| crystal | case | functional | ε_HOMO(R = 0.25 Å) [eV] | ε_HOMO(R = 0.3 Å) [eV] | ε_HOMO(R = 0.35 Å) [eV] | ε_HOMO(R = 0.4 Å) [eV] | ε_HOMO(R = 0.45 Å) [eV] | ε_HOMO(R = 0.5 Å) [eV] |
|---|---|---|---|---|---|---|---|---|
| Sc + Rh system (two neutral atoms in free space) | lowest electronic state found | scalar-relativistic r2SCAN | -7.83 | -7.13 | -5.38 | -5.25 | -3.24 | -1.58 |